Computed values

Formula; Case; Functional; Remark; ¹⁷O C_Q [MHz]
low-density a-InGaZnO4 (ρ = 4.75 g/cm³); O atom (bonded to 1 In, 1 Ga and 2 Zn at 1.90 to 2.48 Å), undefected host, quenched structure no. 2; LAK on r2SCAN geometries; "such values missed their lab check; a learned potential made the glass"; 2.84